Simulation summary

r²SCAN predicts that Al substituting for Zn in Sc3ZnN2 (P63/mmc) (1 in 8) has a density of states within about 0.4 eV of the Fermi level of 0.443 states/eV per atom.

HISS gives P replacing S (P_{S}) (site 4 of 10) in Hf₂Zr₂NbS₁₀ (hafnium zirconium niobium sulfide) (P3m1, trigonal) (1 out of 30) a density of states within about 0.4 eV of the Fermi level of 0.231 states/eV per atom.

GGA-PBEsol predicts that V substituting for Al in NiAs-type AlAs (P63/mmc) (1 in 36) (remark: doubtful) has a density of states within about 0.4 eV of the Fermi level of 0.281 states/eV per atom.

r2SCAN+D3(BJ) gives Ta₂PdS₆ (tantalum palladium sulfide) (C2/m, monoclinic) a density of states within about 0.4 eV of the Fermi level of 0.105 states/eV per atom, a shear modulus (Hill average) of 28.15 GPa, a Young's modulus (Hill average) of 70.83 GPa and a Poisson's ratio (Hill average) of 0.258.

HSE predicts that Hg replacing Zn (Hg_{Zn}) (next to 2 Ge and 1 Zn) in La₂Zn₃Ge (lanthanum zinc germanide) (Pmm2, orthorhombic) (1 out of 12) has a density of states within about 0.4 eV of the Fermi level of 0.617 states/eV per atom.

SG4 gives Ti₆InGaO₂ (titanium indium gallium oxide) (Amm2, orthorhombic) a density of states within about 0.4 eV of the Fermi level of 0.688 states/eV per atom.

GGA-PBEsol gives a neutral Se interstitial (Seᵢ) in MnZnSnSe₄ (manganese zinc tin selenide) (Imma, orthorhombic) (calculated in a cell of 28 atoms) a density of states within about 0.4 eV of the Fermi level of 0.405 states/eV per atom, a spin polarisation near the Fermi level of 10.81 %, a net spin moment of the cell of 13.57 μB and a largest spin moment on one atom of 3.841 μB.

r2SCAN+SOC gives intermetallic BaCa (R3̄m, rhombohedral) a density of states within about 0.4 eV of the Fermi level of 1.399 states/eV per atom.

optPBE-vdW gives L12 Ni3Ge (Pm-3m) (remark: doubtful: the average over energy may be far from the value at the Fermi level itself, and can even change the other way) a density of states within about 0.4 eV of the Fermi level of 0.680 states/eV per atom.

r²SCAN predicts that intermetallic Y₂Pt₃Cu (P6₃/mmc, hexagonal) has a density of states within about 0.4 eV of the Fermi level of 0.401 states/eV per atom.

GGA-PBEsol predicts that Cu₂GeLa₂Sn (P6̄m2, hexagonal) has a density of states within about 0.4 eV of the Fermi level of 0.505 states/eV per atom.

HSE gives C replacing N (C_{N}) in ScZrN₂ (scandium zirconium nitride) (R3̄m, rhombohedral) (1 out of 14) a density of states within about 0.4 eV of the Fermi level of 0.185 states/eV per atom.

HSE gives Sb replacing Te (Sb_{Te}) (site 3 of 4) in MoNb₂Se₂Te₄ (P3m1, trigonal) (1 out of 16) (remark: doubtful: the cells may differ in a second way, such as a distortion that only some of them made, so their differences needn't come from the stated change) a density of states within about 0.4 eV of the Fermi level of 0.447 states/eV per atom.

MS1 predicts that a neutral Hg vacancy (V_{Hg}) in intermetallic RhHg₂ (P4/mmm, tetragonal) (calculated in a cell of 24 atoms) has a density of states within about 0.4 eV of the Fermi level of 0.494 states/eV per atom.

vdW-DF3-opt2 gives intermetallic Hf₆PdIn₂ (P6̄2m, hexagonal) a density of states within about 0.4 eV of the Fermi level of 0.991 states/eV per atom.

r²SCAN gives a neutral Pd-on-Zr antisite defect (Pd_{Zr}) (14-fold site) in Zr₃Pd₄P₄ (zirconium palladium phosphide) (Immm, orthorhombic) (calculated in a cell of 33 atoms) a density of states within about 0.4 eV of the Fermi level of 0.371 states/eV per atom.

GGA-PBEsol gives intermetallic ScAg₂In (Fm3̄m, cubic) (remark: doubtful) a density of states within about 0.4 eV of the Fermi level of 0.446 states/eV per atom.

GGA-PBEsol predicts that Cu replacing Co (Cu_{Co}) in intermetallic CoPt₇ (Fm3̄m, cubic) (1 out of 4) has a density of states within about 0.4 eV of the Fermi level of 1.263 states/eV per atom, a spin polarisation near the Fermi level of -25.40 % and a largest spin moment on one atom of 2.157 μB.

optB88-vdW gives a neutral Zr-on-Pd antisite defect (Zr_{Pd}) in Cu₂In₂PdPtZr₂ (P4̄m2, tetragonal) (calculated in a cell of 32 atoms) a density of states within about 0.4 eV of the Fermi level of 0.548 states/eV per atom.

LDA gives Fe₆AlSi₅ (iron aluminum silicide) (Immm, orthorhombic) a density of states within about 0.4 eV of the Fermi level of 0.385 states/eV per atom.

r²SCAN gives PtPd₃Al₃Ge (platinum palladium aluminum germanide) (R3, rhombohedral) a density of states within about 0.4 eV of the Fermi level of 0.252 states/eV per atom.

r2SCAN+SOC predicts that Ga replacing Sn (Ga_{Sn}) in intermetallic Pd₆SnBi₂ (Cm, monoclinic) (1 out of 4) has a density of states within about 0.4 eV of the Fermi level of 0.380 states/eV per atom.

r2SCAN+SOC predicts that Cd replacing Al (Cd_{Al}) in V-phase AlSc₂Si₂ (1 out of 6) has a density of states within about 0.4 eV of the Fermi level of 0.333 states/eV per atom.

HSE predicts that intermetallic Ca₃YAu₄ (Im3̄m, cubic) has a density of states within about 0.4 eV of the Fermi level of 0.553 states/eV per atom.

optB88-vdW predicts that Pd substituting for In in PtIn2 (Fm-3m) (1 in 16) (remark: doubtful) has a density of states within about 0.4 eV of the Fermi level of 0.382 states/eV per atom.

r²SCAN gives Cl replacing Se (Cl_{Se}) (site 1 of 3) in La₆BiSe₅ (lanthanum bismuth selenide) (C2/m, monoclinic) (1 out of 15) a density of states within about 0.4 eV of the Fermi level of 0.579 states/eV per atom.

HSE gives Ru substituting for Al in NiAl2O4 (I41/amd) (1 in 8) a density of states within about 0.4 eV of the Fermi level of 0.000 states/eV per atom, a net spin moment of the cell of 9 μB and a largest spin moment on one atom of 1.721 μB.

r²SCAN gives Bi replacing Si (Bi_{Si}) (next to 4 Mo, 1 Si and 4 Ti) in Ti₂Mo₃Si₄ (titanium molybdenum silicide) (P2₁/c, monoclinic) (1 out of 16) a density of states within about 0.4 eV of the Fermi level of 0.670 states/eV per atom.

rVV10 gives intermetallic Ca₂Pt₄Zn₃Sn (P4̄m2, tetragonal) a density of states within about 0.4 eV of the Fermi level of 0.362 states/eV per atom.

HISS gives a neutral Ir vacancy (V_{Ir}) (site 1 of 3) in La₂Ir₄ZnGe₃ (lanthanum iridium zinc germanide) (P4̄m2, tetragonal) (calculated in a cell of 30 atoms) a density of states within about 0.4 eV of the Fermi level of 0.417 states/eV per atom.

GGA-PBEsol gives body-centered cubic molybdenum a density of states within about 0.4 eV of the Fermi level of 0.681 states/eV per atom.

r²SCAN gives a neutral Au-on-Pd antisite defect (Au_{Pd}) in intermetallic Pd₂AuSn (P4/mmm, tetragonal) (calculated in a cell of 32 atoms) a density of states within about 0.4 eV of the Fermi level of 0.481 states/eV per atom.